Simulation summary

Task: estimate the r2SCAN+U result for monoclinic FeNi23Zn6O30 (space group Cm).
Answer: lead of parallel spins over the best other order -81 meV per magnetic atom

Q: What does HSE06 hybrid DFT give for monoclinic NiMg4Cu4O9 (space group C2/m)?
A: The lead of parallel spins over the best other order is -70 meV per magnetic atom.

Q: What does r2SCAN+U give for Mg11Mo12O48 (space group C2/m)?
A: The lead of parallel spins over the best other order is -1 meV per magnetic atom.

Q: What does r2SCAN+U give for orthorhombic GeMoO4 (space group Cmmm)?
A: The lead of parallel spins over the best other order is -159 meV per magnetic atom.